We ran r2SCAN+rVV10 on Ba4SeS3 (Cmmm) and found that its average net Bader charge per Ba atom is 1.46 e, its average net Bader charge per Se atom is -1.43 e and its average net Bader charge per S atom is -1.47 e.
When tetragonal Al3ZnTi4 (P4/mmm, No. 123) is calculated with DFT-r2SCAN, the average net Bader charge per Ti atom is 0.84 e, the average net Bader charge per Zn atom is -1.01 e and the average net Bader charge per Al atom is -0.78 e.
We ran r2SCAN+rVV10 on monoclinic C13H8CuN7S (P21/m, No. 11) and found that its average net Bader charge per Cu atom is 0.79 e, its average net Bader charge per C atom is 0.36 e, its average net Bader charge per N atom is -0.91 e, its average net Bader charge per H atom is 0.10 e and its average net Bader charge per S atom is 0.14 e.
When hexagonal CrMoP (P-62m, No. 189) is calculated with DFT-r2SCAN, the average net Bader charge per Mo atom is 0.65 e, the average net Bader charge per Cr atom is 0.68 e and the average net Bader charge per P atom is -1.33 e.
We ran DFT-r2SCAN on monoclinic Sn3Ca5Br (C2/m, No. 12) and found that its average net Bader charge per Ca atom is 1.37 e, its average net Bader charge per Sn atom is -1.97 e and its average net Bader charge per Br atom is -0.93 e.
When monoclinic NpCCl (C2/m, No. 12) is calculated with r2SCAN+rVV10, the average net Bader charge per Np atom is 1.84 e, the average net Bader charge per C atom is -1.12 e and the average net Bader charge per Cl atom is -0.72 e.
We ran r2SCAN+U on trigonal FeK3As2O6 (P-3m1, No. 164) and found that its average net Bader charge per K atom is 0.84 e, its average net Bader charge per Fe atom is 1.99 e, its average net Bader charge per As atom is 1.66 e and its average net Bader charge per O atom is -1.30 e.
When monoclinic OsHgCl6 (C2/c, No. 15) is calculated with r2SCAN+rVV10, the average net Bader charge per Hg atom is 0.87 e, the average net Bader charge per Os atom is 1.55 e and the average net Bader charge per Cl atom is -0.40 e.
When hexagonal Al5PtY3 (P-62m, No. 189) is calculated with DFT-r2SCAN, the average net Bader charge per Y atom is 1.53 e, the average net Bader charge per Pt atom is -3.57 e and the average net Bader charge per Al atom is -0.21 e.
When orthorhombic ZrSc2N2 (Immm, No. 71) is calculated with DFT-r2SCAN, the average net Bader charge per Sc atom is 1.56 e, the average net Bader charge per Zr atom is 0.92 e and the average net Bader charge per N atom is -2.02 e.
We ran DFT-r2SCAN on tetragonal SnZn2Ir4Zr (P4/mmm, No. 123) and found that its average net Bader charge per Zr atom is 1.84 e, its average net Bader charge per Ir atom is -0.98 e, its average net Bader charge per Zn atom is 0.54 e and its average net Bader charge per Sn atom is 0.99 e.
When orthorhombic CsSiF5 (Imm2, No. 44) is calculated with DFT-r2SCAN, the average net Bader charge per Cs atom is 0.97 e, the average net Bader charge per Si atom is 3.40 e and the average net Bader charge per F atom is -0.87 e.
We ran r2SCAN+rVV10 on monoclinic Cu2Ba3K2Sb2S10 (C2/m, No. 12) and found that its average net Bader charge per K atom is 0.84 e, its average net Bader charge per Ba atom is 1.49 e, its average net Bader charge per Cu atom is 0.46 e, its average net Bader charge per Sb atom is 1.09 e and its average net Bader charge per S atom is -0.93 e.
We ran DFT-r2SCAN on rhombohedral SnMn4S8 (R-3m, No. 166) and found that its average net Bader charge per Mn atom is 1.34 e, its average net Bader charge per Sn atom is 1.35 e and its average net Bader charge per S atom is -0.84 e.
We ran DFT-r2SCAN on monoclinic AuPtSb (C2/m, No. 12) and found that its average net Bader charge per Pt atom is -0.58 e, its average net Bader charge per Au atom is -0.22 e and its average net Bader charge per Sb atom is 0.81 e.
When tetragonal InAu2Ba2 (P4/mbm, No. 127) is calculated with DFT-r2SCAN, the average net Bader charge per Ba atom is 1.25 e, the average net Bader charge per Au atom is -1.04 e and the average net Bader charge per In atom is -0.42 e.
We ran r2SCAN+rVV10 on monoclinic IrPtS4 (C2/m, No. 12) and found that its average net Bader charge per Pt atom is 0.50 e, its average net Bader charge per Ir atom is 0.62 e and its average net Bader charge per S atom is -0.28 e.
When tetragonal In5CoSc (P4/mmm, No. 123) is calculated with DFT-r2SCAN, the average net Bader charge per Sc atom is 1.39 e, the average net Bader charge per Co atom is -0.49 e and the average net Bader charge per In atom is -0.18 e.
We ran r2SCAN+rVV10 on monoclinic InLaGeSe4 (P21, No. 4) and found that its average net Bader charge per La atom is 1.86 e, its average net Bader charge per In atom is 0.69 e, its average net Bader charge per Ge atom is 0.96 e and its average net Bader charge per Se atom is -0.88 e.
When tetragonal SrFr2F4 (I4/mmm, No. 139) is calculated with DFT-r2SCAN, the average net Bader charge per Fr atom is 0.92 e, the average net Bader charge per Sr atom is 1.69 e and the average net Bader charge per F atom is -0.88 e.
We ran DFT-r2SCAN on orthorhombic AlIrCe (Pnma, No. 62) and found that its average net Bader charge per Ce atom is 1.38 e, its average net Bader charge per Ir atom is -2.87 e and its average net Bader charge per Al atom is 1.50 e.
When monoclinic Zn3Mg4Sb2O12 (C2/c, No. 15) is calculated with DFT-r2SCAN, the average net Bader charge per Mg atom is 1.75 e, the average net Bader charge per Zn atom is 1.33 e, the average net Bader charge per Sb atom is 3.00 e and the average net Bader charge per O atom is -1.42 e.
When tetragonal In9LaCa2 (P4/mmm, No. 123) is calculated with DFT-r2SCAN, the average net Bader charge per Ca atom is 1.29 e, the average net Bader charge per La atom is 1.23 e and the average net Bader charge per In atom is -0.42 e.
When Rh3AgZn4 (P4/mmm) is calculated with DFT-r2SCAN, the average net Bader charge per Rh atom is -0.51 e, the average net Bader charge per Ag atom is -0.19 e and the average net Bader charge per Zn atom is 0.43 e.